Task: estimate the PBEsol result for the neutral H interstitial (Hᵢ) in ZrAl3-type TlPd₃ [I4/mmm] (32-atom cell, Pd-rich).
Answer: formation energy -0.61 eV

Task: estimate the SCAN result for a neutral Hg-on-S antisite defect (Hg_S) in ordered HgS₀.₅Se₀.₅ [P4̄m2] (32-atom cell, from the pure elements) (remark: doubtful: it includes the strain energy of another functional's geometry).
Answer: formation energy 1.91 eV

Q: What does SevenNet-l3i5 (machine-learned potential) give for a neutral O vacancy (V_O) (next to 3 La, 3 Lu and 6 O) in Lu₂Y₂La₂O₉ [P3m1] (45-atom cell, from the pure elements)?
A: The formation energy is 6.56 eV.

Task: estimate the LAK result for a neutral Se-on-Te antisite in GeSb2Se2Te2 [R-3m] (28-atom cell, from the pure elements) (remark: doubtful: it includes the strain energy of another functional's geometry).
Answer: formation energy -0.17 eV

Task: estimate the revPBE result for a neutral O vacancy (V_O) (site 2 of 2) in ordered Hf₀.₅Zr₀.₅SiO₄ [I4̄m2] (36-atom cell, from the pure elements) (remark: doubtful: it includes the strain energy of another functional's geometry).
Answer: formation energy 5.27 eV

Task: estimate the PBE result for a neutral Ga vacancy (V_Ga) (site 1 of 2) in AlGa₂Sb₃ [P3m1] (24-atom cell, from the pure elements) (remark: doubtful).
Answer: formation energy 1.97 eV

Task: estimate the PBE+D3(BJ) result for a neutral Se-on-S antisite defect (Se_S) (site 2 of 3) in ordered WS₁.₅Se₀.₅ [P3m1] (24-atom cell, from the pure elements).
Answer: formation energy 0.61 eV

Task: estimate the PET-OMAD-S (machine-learned potential) result for a neutral P-on-In antisite (site 2 of 3) in In3AlN3P [Pm] (32-atom cell, from the pure elements).
Answer: formation energy -1.17 eV

Task: estimate the PBE+D3(BJ) result for a neutral Se vacancy (V_Se) (site 2 of 2) in Pt₃TeS₃Se₂ [Cm] (27-atom cell, from the pure elements).
Answer: formation energy 1.82 eV

Q: What does rev-vdW-DF2 give for a neutral native Sn interstitial (Snᵢ) in ordered ScAuSn₀.₅Ge₀.₅ [P4̄m2] (24-atom cell, from the pure elements) (remark: doubtful: it includes the strain energy of another functional's geometry)?
A: The formation energy is 2.60 eV.

Task: estimate the PBE result for a neutral Mo-on-P antisite in NiMoP2 [P63/mmc] (32-atom cell, from the pure elements) (remark: doubtful: it includes the strain energy of another functional's geometry).
Answer: formation energy 4.14 eV

Task: estimate the BLYP+D3 result for the neutral Li interstitial (Liᵢ) in alpha-Ga₂O₃ [R3̄c] (40-atom cell, Ga-rich) (remark: doubtful: it includes the strain energy of another functional's geometry).
Answer: formation energy 0.57 eV

Q: What does r2SCAN give for a neutral O vacancy (V_O) in TiSiO₄ [F4̄3m] (24-atom cell, from the pure elements) (remark: doubtful: it includes the strain energy of another functional's geometry)?
A: The formation energy is 6.10 eV.

Task: estimate the PBE result for a neutral S vacancy (V_S) in ordered PbS₀.₅Se₀.₅ [P4/mmm] (32-atom cell, from the pure elements) (remark: doubtful: it includes the strain energy of another functional's geometry).
Answer: formation energy 2.02 eV

Q: What does AM05 give for a neutral native Si interstitial (Siᵢ) in ordered Ge₀.₇₅Si₀.₂₅ [R3m] (28-atom cell, Ge-rich) (remark: doubtful: it includes the strain energy of another functional's geometry)?
A: The formation energy is 3.25 eV.

Q: What does MACE-MPA-0+D3(BJ) (machine-learned potential) give for a neutral Se vacancy (V_Se) (site 3 of 3) in CuLa₃GeSe₇ [P6₃] (24-atom cell, from the pure elements)?
A: The formation energy is 1.80 eV.

Task: estimate the PET-OMat-S (machine-learned potential) result for a neutral Br vacancy (V_Br) in GeBrI [P3m1] (27-atom cell, from the pure elements) (remark: doubtful: it includes the strain energy of another functional's geometry).
Answer: formation energy 2.39 eV

Task: estimate the PBE+D3(BJ) result for a neutral S vacancy (V_S) in tungstenite (WS₂) [P6₃/mmc] (under +2.4% of biaxial strain in the (0001) plane, 24-atom cell, W-rich).
Answer: formation energy 2.39 eV

Task: estimate the PBE result for a neutral Hg vacancy (V_Hg) in laffittite (HgAgAsS₃) (36-atom cell, from the pure elements) (remark: doubtful: it includes the strain energy of another functional's geometry).
Answer: formation energy 2.15 eV

Q: What does MACE-MPA-0 (machine-learned potential) give for a neutral C vacancy (V_C) (site 2 of 3) in ordered Si₁.₅Ge₀.₅C [C2] (36-atom cell, from the pure elements)?
A: The formation energy is -0.45 eV.

Q: What does PBEsol give for a neutral Y-on-Nb antisite defect (Y_Nb) (site 1 of 2) in Nb₂YLaO₈ [C2] (24-atom cell, from the pure elements)?
A: The formation energy is 3.58 eV.

Q: What does r2SCAN give for a neutral Sb vacancy (V_Sb) in In₃As₂Sb [P3m1] (24-atom cell, from the pure elements) (remark: doubtful: it includes the strain energy of another functional's geometry)?
A: The formation energy is 2.14 eV.

Task: estimate the SevenNet-l3i5 (machine-learned potential) result for a neutral K vacancy in KFeSe2 [C2] (32-atom cell, from the pure elements).
Answer: formation energy 2.19 eV

Q: What does MACE-MPA-0 (machine-learned potential) give for a neutral Si vacancy (V_Si) (site 4 of 6) in Si₆Ge₅Sn [P3m1] (36-atom cell, from the pure elements)?
A: The formation energy is 2.37 eV.